Computed values

Q: What does r2SCAN meta-GGA give for an O atom (bonded to 1 In, 2 Ga and 1 Zn; 2.41 Å from the defect) at an O vacancy holding two H (charge 0; as two H on metals; the missing O was bonded to 2 In, 1 Ga and 1 Zn; nearest metals Zn at 2.1 Å, In at 2.2 Å, Ga at 2.3 Å, In at 2.4 Å and In at 3.3 Å) in amorphous In-Ga-Zn oxide (In:Ga:Zn = 1:2:1) (remark: not checked against measurements; a learned potential made the glass; with the core hole its sign may differ)?
A: The initial-state O 1s core-level binding energy shift relative to the O average in the defect-free film is 0.36 eV and the initial-state ΔBE(O 1s) vs. the same atom without the defect is -0.25 eV.

Task: estimate the HSE06 hybrid DFT result for Hᵢ-Ti_Si in β-Si₃N₄ (in its lowest form at each charge) (remark: the supercell may bias an open shell's anisotropy; not checked against measurements).
Answer: ε(+1/0) − E_VBM at ΔV/V = -1.5% (hydrostatic) 2.796 eV, ε(+1/0) − E_VBM at ΔV/V = +1.5% (hydrostatic) 2.720 eV, thermodynamic transition level ε(+1/0) relative to the valence band maximum under -2% biaxial strain in the (001) plane 2.757 eV, thermodynamic transition level ε(+1/0) relative to the valence band maximum under +2% biaxial strain in the (001) plane 2.772 eV, ε(+1/0) − E_VBM for the lowest-energy orientation under [100] uniaxial stress at -1% strain 2.699 eV and ε(+1/0) − E_VBM for the lowest-energy orientation under [100] uniaxial stress at +1% strain 2.718 eV

Q: What does transition-state theory on rev-vdW-DF2//r2SCAN+rVV10 give for the reaction O-H* + AlMe2(OiPr) → O-AlMe(OiPr)* + CH4 (first ligand exchange) on hydroxylated monoclinic ZrO₂(1̄11), with 4.5 bridging OH per nm² (1.33 nm² cell) (remark: r2SCAN+rVV10 missed its lab check on barriers)?
A: The log10(k_f/s⁻¹) at 100 °C starting from the adsorbed pre-reaction complex is 6.3, the log10(k_f/s⁻¹) at 200 °C starting from the adsorbed pre-reaction complex is 7.7, the log10(k_f/s⁻¹) at 300 °C starting from the adsorbed pre-reaction complex is 8.7 and the log10(k_f/s⁻¹) at 400 °C starting from the adsorbed pre-reaction complex is 9.4.

Q: What does r2SCAN meta-GGA give for an O atom (bonded to 3 In and 2 Zn; to 3 In and 1 Zn without the defect; 3.99 Å from the defect) at an O vacancy holding one H (charge +1; as H on metal; the missing O was bonded to 2 In and 1 Zn; nearest metals Zn at 1.9 Å, In at 2.2 Å, In at 2.6 Å, Zn at 2.7 Å and In at 3.3 Å) in amorphous In-Zn-O with In:Zn = 5:1 (remark: such values missed their lab check; a learned potential made the glass; includes a lasting rearrangement of the glass)?
A: The oxygen-17 quadrupolar coupling C_Q is -0.78 MHz and the η_Q is 0.76.

Q: What does PBE0-D3(BJ)/SMD//B3LYP-D4 give for the aqueous cleavage of the Si-O bond of Si(OH)-O at a corner of the cage Si4O6, whose other corners bear H (a cluster model of SiO2) by water (helped by H3PO4) (3 further explicit waters, etchant at 1 mol/L, associative path) (remark: this method missed its lab check)?
A: The largest free energy barrier at 25 °C measured from the reactants or any preceding minimum is 57.7 kJ/mol and the common logarithm of the transition-state theory (TST) rate per bond per second in 1 molar etchant at 25 °C is 2.7.

Task: estimate the r2SCAN+rVV10//rev-vdW-DF2 result for dissociation of adsorbed Al(CH₃CH(CH₂)CH₃)F into adsorbed Al(CH₃CH(CH₂)CH₃) and an adsorbed F atom on Al-terminated D023-ZrAl₃(110) (remark: this method puts whole depositions too far uphill).
Answer: reaction energy E_rxn, non-interacting separate adsorbates 0.24 eV

Q: What does r2SCAN meta-GGA give for a free-standing 0.66 nm thick (100) film of CoSi [P213] (12 atomic layers, both faces Co/Si-terminated and cut 0.87 Å above the next Co/Si layer, with 5.2 Cl atoms/nm² adsorbed in an ordered layer on the top face) (remark: a lower magnetic state may have been missed; magnetic here, unlike the bulk, perhaps spuriously; functionals differ widely on its moments)?
A: The DOS(E_F) normalised by the number of atoms in the conductor is 0.254 states/(eV atom).

Q: What does HSE06 on r2SCAN+rVV10 geometries give for tetragonal (P42/nmc) HfO2 with C on 3.12% of the anion sites and compensating vacancies on 3.12% of the O sites (stress-free, Hf32C2O60 cell) (remark: the same calculation in r2SCAN+rVV10 missed its lab check; the tetragonal cell is distorted, and is tetragonal only on average)?
A: The relative energy (polar Pca2_1 phase = 0) is -18.0 meV per formula unit.